Computed values

| Formula | Symmetry | observed | Method | Result |
|---|---|---|---|---|
| ScZrB$_2$ | R3m, rhombohedral | - | r²SCAN | D$_{calc}$ 4.73 g/cm3; decomposition energy ΔE$_d$ (compound minus competing phases) 109 meV/atom; cohesive energy 6.21 eV atom⁻¹; Fermi-level density of states 0.73 per eV per atom |
| NaErMg$_2$ | Fm$\bar{3}$m, cubic | - | GGA-PBEsol | D$_{calc}$ 3.76 g/cm3; Fermi-level density of states 0.88 per eV per atom |
| osmium monoboride (OsB) | I4$_1$md, tetragonal | - | r²SCAN | D$_{calc}$ 16.10 g/cm3; decomposition energy ΔE$_d$ (compound minus competing phases) 84 meV/atom; cohesive energy 7.33 eV atom⁻¹; Fermi-level density of states 0.51 per eV per atom |
| Ho$_2$Zr$_2$O$_7$ pyrochlore | - | - | r²SCAN | D$_{calc}$ 7.28 g/cm3; decomposition energy ΔE$_d$ (compound minus competing phases) 68 meV/atom |
| Cs2IBrF2 | I4mm | - | r²SCAN | D$_{calc}$ 4.29 g/cm3; decomposition energy ΔE$_d$ (compound minus competing phases) 47 meV/atom; cohesive energy 2.92 eV atom⁻¹ |
| aluminum oxybromide (AlOBr) | Iba2, orthorhombic | - | r²SCAN+rVV10 | D$_{calc}$ 3.42 g/cm3; decomposition energy ΔE$_d$ (compound minus competing phases) 30 meV/atom; cohesive energy 5.09 eV atom⁻¹ |
| Na2IrC | P-3m1 | - | r²SCAN+rVV10 | D$_{calc}$ 5.72 g/cm3; cohesive energy 4.11 eV atom⁻¹; Fermi-level density of states 0.379 per eV per atom |
| Cs$_2$Nb$_3$TcO$_{12}$ | P2$_1$3, cubic | - | r²SCAN | D$_{calc}$ 4.83 g/cm3; decomposition energy ΔE$_d$ (compound minus competing phases) 39 meV/atom; cohesive energy 5.88 eV atom⁻¹ |
| TiGaAl$_2$ | I4/mmm, tetragonal | - | r²SCAN | D$_{calc}$ 4.56 g/cm3; decomposition energy ΔE$_d$ (compound minus competing phases) -14 meV/atom; cohesive energy 4.12 eV atom⁻¹; Fermi-level density of states 0.36 per eV per atom |
| Ti$_3$Te$_2$ | I4/mmm, tetragonal | - | r²SCAN+D4 | D$_{calc}$ 5.93 g/cm3; decomposition energy ΔE$_d$ (compound minus competing phases) 70 meV/atom; Fermi-level density of states 0.66 per eV per atom |
| Ag$_3$In(CN)$_6$ | P$\bar{3}$1m, trigonal | - | r²SCAN | D$_{calc}$ 3.15 g/cm3; decomposition energy ΔE$_d$ (compound minus competing phases) 391 meV/atom; cohesive energy 4.97 eV atom⁻¹ |
| LaIBr2 | Pmmn | - | r²SCAN+rVV10 | D$_{calc}$ 4.76 g/cm3; cohesive energy 4.24 eV atom⁻¹ |
| pyrochlore yttrium dititanate | - | density 5.03 g/cm³ (pyrochlore, directly measured density) | r²SCAN | D$_{calc}$ 4.98 g/cm3; decomposition energy ΔE$_d$ (compound minus competing phases) 9 meV/atom; cohesive energy 7.05 eV atom⁻¹ |
| SrIrSi | P4/nmm, tetragonal | - | r²SCAN+rVV10 | D$_{calc}$ 7.16 g/cm3; decomposition energy ΔE$_d$ (compound minus competing phases) -10 meV/atom; cohesive energy 5.59 eV atom⁻¹; Fermi-level density of states 0.44 per eV per atom |
| CaZnF$_4$ | I4/mcm, tetragonal | - | r²SCAN | D$_{calc}$ 4.02 g/cm3; cohesive energy 4.55 eV atom⁻¹ |
| OsRhIr6 | Fm-3m | - | r²SCAN | D$_{calc}$ 21.27 g/cm3; decomposition energy ΔE$_d$ (compound minus competing phases) 21 meV/atom; cohesive energy 7.04 eV atom⁻¹; Fermi-level density of states 0.94 per eV per atom |
| Li$_3$TiB$_4$H | P$\bar{6}$m2, hexagonal | - | r²SCAN | D$_{calc}$ 2.01 g/cm3; decomposition energy ΔE$_d$ (compound minus competing phases) 45 meV/atom; cohesive energy 4.59 eV atom⁻¹; Fermi-level density of states 0.09 per eV per atom |
| HgSnBiSb | P$\bar{3}$m1, trigonal | - | r²SCAN | D$_{calc}$ 7.70 g/cm3; decomposition energy ΔE$_d$ (compound minus competing phases) 63 meV/atom; cohesive energy 2.08 eV atom⁻¹; Fermi-level density of states 0.20 per eV per atom |
| UScC2 | R-3m | - | GGA-PBEsol | D$_{calc}$ 9.19 g/cm3; Fermi-level density of states 0.68 per eV per atom |
| LiNbRu$_2$ | Fm$\bar{3}$m, cubic | - | r²SCAN | D$_{calc}$ 8.95 g/cm3; decomposition energy ΔE$_d$ (compound minus competing phases) 96 meV/atom; cohesive energy 5.27 eV atom⁻¹; Fermi-level density of states 0.83 per eV per atom |
| CuPt-type InGaP$_2$ | - | - | r²SCAN+rVV10 | D$_{calc}$ 4.50 g/cm3; decomposition energy ΔE$_d$ (compound minus competing phases) 41 meV/atom; cohesive energy 3.59 eV atom⁻¹ |
| CeThO$_4$ | R$\bar{3}$m, rhombohedral | - | r²SCAN | D$_{calc}$ 8.60 g/cm3; decomposition energy ΔE$_d$ (compound minus competing phases) 9 meV/atom; cohesive energy 7.49 eV atom⁻¹ |
| CsTaWN$_4$ | P6$_3$, hexagonal | - | r²SCAN | D$_{calc}$ 6.10 g/cm3; decomposition energy ΔE$_d$ (compound minus competing phases) -9 meV/atom; cohesive energy 5.99 eV atom⁻¹ |
| SnF3 | R-3 | - | r²SCAN | D$_{calc}$ 4.29 g/cm3; decomposition energy ΔE$_d$ (compound minus competing phases) 29 meV/atom; cohesive energy 4.05 eV atom⁻¹ |